hydroxylated monoclinic HfO2(-111), with 2.3 terminal OH and 2.3 bridging OH per nm², reaction O-[C3H9Si]* + Ru(EtCp)2 → O-Ru(EtCp)* + [C3H9Si]EtCp (Ru(EtCp)2 = bis(ethylcyclopentadienyl)ruthenium) at a full inhibitor layer of (dimethylamino)trimethylsilane (bound by SiMe3(NMe2) + H* → SiC3H9* + C2H7N; 3.1 per nm²), 1.31 nm² cell by r2SCAN+rVV10 (remark: not checked against measurements; crowded by its periodic images; from a constrained structure, not a true saddle) → reaction barrier from the adsorbed state 6.00 eV
TiN(111), with a full layer of O in the places of the next N, and H on one O in three, carrying the product of O-H* + Ru(EtCp)(NC4H4) → O-Ru(EtCp)* + pyrrole, reaction Ru(EtCp)* + H2 → RuH(EtCp)* + H* (with that H on an atom that held the fragment), lateral cell area: 0.93 nm² by rev-vdW-DF2//r2SCAN+rVV10 (remark: not checked against measurements; the precursor's own reaction is doubtful) → reaction barrier from the adsorbed state 0.67 eV, transition-state energy referenced to the reactants at infinite separation 0.56 eV, reaction energy to the adsorbed products, relative to the separated reactants 0.37 eV